First-principles data

PBE0-D3(BJ) on r²SCAN+rVV10 geometries predicts that the reaction La-O + H2 → La-H + H-O of one molecule with one La-O bond in La2O3 in non-crystalline form (mean over 2 typical bonds) (remark: barely checked against measurements; a learned potential made the glass; probably about 0.2 eV too low, to judge by coupled cluster on molecules; the search is unsure in glasses with a metal; many such bonds gave no path; the molecule may have easier ways to react; at some sites the attacked bond doesn't fully break; the product is barely a minimum; at some sites it includes a lasting rearrangement of the glass) has a transition-state energy (relative to the free gas and the empty glass) of 0.76 eV.
PBE0-D3(BJ) on r²SCAN+rVV10 geometries predicts that the reaction Ge-Se + H2S → Ge-SH + H-Se of one molecule with one Ge-Se bond in amorphous GeSe2 (at one 2.38 Å bond picked for a low product, with the attacked Ge bonded to 4 Se, and the leaving Se to 2 Ge at an angle of 81° to the bond) (remark: barely checked against measurements; a learned potential made the glass; probably about 0.2 eV too low, to judge by coupled cluster on molecules) has a transition-state energy (relative to the free gas and the empty glass) of 0.85 eV and an activation barrier (from the molecule's lowest state beside the bond) of 1.35 eV.
r²SCAN on r²SCAN+rVV10 geometries gives the reaction Hf-N + H2 → Hf-H + H-N of one molecule with one Hf-N bond in Hf2Si2O5N2 in non-crystalline form (at one 2.46 Å bond picked as typical, with the attacked Hf bonded to 5 O and 3 N, and the leaving N to 1 Si and 3 Hf at angles of 94°, 94° and 127° to the bond) (remark: barely checked against measurements; a learned potential made the glass; probably about 0.2 eV too low, to judge by coupled cluster on molecules; the search is unsure in glasses with a metal; a higher saddle may lie on the way) a transition-state energy (relative to the free gas and the empty glass) of 2.16 eV and an activation barrier (from the molecule's lowest state beside the bond) of 1.03 eV.
PBE0-D3(BJ) on r²SCAN+rVV10 geometries gives the reaction Hf-O + H2S → Hf-SH + H-O of one molecule with one Hf-O bond in HfSiO4 in non-crystalline form (at one 2 Å bond picked for a low transition state, with the attacked Hf bonded to 6 O, and the leaving O to 1 Si and 1 Hf at an angle of 164° to the bond) (remark: barely checked against measurements; a learned potential made the glass; other bonds change too; probably about 0.2 eV too low, to judge by coupled cluster on molecules; the search is unsure in glasses with a metal; the attacked bond doesn't fully break; a higher saddle may lie on the way) a transition-state energy (relative to the free gas and the empty glass) of -0.37 eV and an activation barrier (from the molecule's lowest state beside the bond) of 0.74 eV.
r²SCAN+rVV10 predicts that the reaction Ge-Ge + CH3OH → Ge-OCH3 + H-Ge of one molecule with one Ge-Ge bond in amorphous GeSe (at one 2.52 Å bond picked for a low transition state and for a low product, with the attacked Ge bonded to 3 Se and 1 Ge, and the leaving Ge to 2 Se and 2 Ge at angles of 96°, 102° and 140° to the bond) (remark: barely checked against measurements; a learned potential made the glass; other bonds change too; probably about 0.2 eV too low, to judge by coupled cluster on molecules; a higher saddle may lie on the way) has a transition-state energy (relative to the free gas and the empty glass) of 1.22 eV and an activation barrier (from the molecule's lowest state beside the bond) of 1.26 eV.
PBE0-D3(BJ) on r²SCAN+rVV10 geometries gives the reaction Si-N + HBr → Si-Br + H-N of one molecule with one Si-N bond in Si4O5N2 in non-crystalline form (at one 1.73 Å bond picked as typical, with the attacked Si bonded to 3 O and 1 N, and the leaving N to 3 Si at angles of 111° and 117° to the bond) (remark: barely checked against measurements; a learned potential made the glass; probably about 0.2 eV too low, to judge by coupled cluster on molecules; the highest of 2 saddles; the attacked bond doesn't fully break) a transition-state energy (relative to the free gas and the empty glass) of 1.97 eV and an activation barrier (from the molecule's lowest state beside the bond) of 2.43 eV.
r²SCAN+rVV10 gives the reaction Si-C + HBr → Si-Br + H-C of one molecule with one Si-C bond in Si40C44H60 model of a-SiC:H at 42 at% H (at one 1.9 Å bond picked for a low transition state, with the attacked Si bonded to 4 C, and the leaving C to 4 Si at angles of 84°, 104° and 136° to the bond) (remark: barely checked against measurements; the glass is a bond-switching model; probably about 0.2 eV too low, to judge by coupled cluster on molecules; the highest of 2 saddles) a transition-state energy (relative to the free gas and the empty glass) of 0.48 eV.
r²SCAN on r²SCAN+rVV10 geometries predicts that the reaction Si-N + HCl → Si-Cl + H-N of one molecule with one Si-N bond in amorphous SiCN:H with a hydrogen content of 21 at.% (simulation cell Si46N32C26H28) (at one 1.79 Å bond picked for a low product, with the attacked Si bonded to 1 H and 3 N, and the leaving N to 3 Si at angles of 89° and 120° to the bond) (remark: barely checked against measurements; the glass is a bond-switching model; this glass's gap and easiest reactions may be those of defects; probably about 0.2 eV too low, to judge by coupled cluster on molecules; the highest of 2 saddles) has a transition-state energy (relative to the free gas and the empty glass) of 1.01 eV and an activation barrier (from the molecule's lowest state beside the bond) of 1.30 eV.